First-principles data

La6SiGe2Se3 (C2/m, monoclinic), neutral lanthanum vacancy (V_La) (next to 1 Ge, 3 Se and 2 Si), 36-atom cell by hybrid DFT (HSE06) => theoretical energy of the lowest unoccupied state relative to the highest occupied state 0.000 eV
Ba5B4O10F2 (C2/c, monoclinic), substitutional germanium impurity at the boron site (Ge_B) (site 2 of 2), 1 in 8 by HSE12 => theoretical energy of the lowest unoccupied state relative to the highest occupied state 2.589 eV, net μ_spin per cell 1 μB, maximum local spin moment 0.142 μB
Ga4Al4NP7 (Cm) by DFT (LDA) => theoretical energy of the lowest unoccupied state relative to the highest occupied state 0.193 eV
AgCuInGaTe4 (I-4) by DFT-PBEsol => theoretical energy of the lowest unoccupied state relative to the highest occupied state 0.140 eV
stannite Cu2ZnSiTe4 (I-42m, tetragonal), substitutional silver impurity at the silicon site (Ag_Si), 1 in 5 by DFT-PBEsol => theoretical energy of the lowest unoccupied state relative to the highest occupied state 0.000 eV
hexagonal YInO3 (P6_3cm, hexagonal), substitutional nickel impurity at the indium site (Ni_In), 1 in 6 by DFT-PBEsol => theoretical energy of the lowest unoccupied state relative to the highest occupied state 0.360 eV
chalcopyrite CuInSe2 (I-42d), Sb substituting for In, 1 in 8 by DFT (r2SCAN) => theoretical energy of the lowest unoccupied state relative to the highest occupied state 0.085 eV
Ge2Sb4Se3Te5 (Cm, monoclinic) by r2SCAN+rVV10 => theoretical energy of the lowest unoccupied state relative to the highest occupied state 0.198 eV, theoretical width of the largest electronic gap close to E_F 0.202 eV